DFT results

- Ti5AlGe2 (Cmcm, orthorhombic): DFT (r2SCAN) atomic volume 16.3 Å3/atom
- Mg3Pd13Sb2 (P4/mmm, tetragonal): DFT (r2SCAN) magnetic moment 0.00 μB per atom
- WO3 (Pnma): r2SCAN+rVV10 ρ_calc 7.86 g/cc, energy relative to the most stable decomposition products 72 meV atom⁻¹, cohesive energy Ec 6.50 eV per atom [experimental value: WO3 (P21/c): density = 7.16 g/cm³ (specific gravity), cohesive energy = 2439.8 kJ/mol, or 6.3217 eV per atom (enthalpy of atomisation at 298.15 K)]
- MgSn2O5 (Cmcm), (110) surface: r2SCAN+rVV10 semilocal electron affinity χ = E_vac − EC 4.46 eV, ionization potential (semilocal DFT) 7.08 eV